monoclinic Cs₆K₄CuAgSb₄ (P2/m) by MS0 (remark: doubtful: it includes the strain energy of another functional's geometry) -> ΔH_mix relative to Cs₃K₂AgSb₂ (R3̄m) and Cs₃K₂CuSb₂ (R3̄m) 0.783 meV/atom